Calculated properties

crystal; case; functional; minimum yttrium–fluorine Wiberg bond index; largest Wiberg index of any bond between yttrium and fluorine; smallest WBI between Y and a coordinated water molecule; highest Wiberg bond index (WBI) between Y and a coordinated water molecule
aqueous [YF4(H2O)3]⁻; distorted capped trigonal prismatic, singlet; ωB97M-V/SMD//B3LYP-D4 with no outer waters; 0.39; 0.56; 0.20; 0.25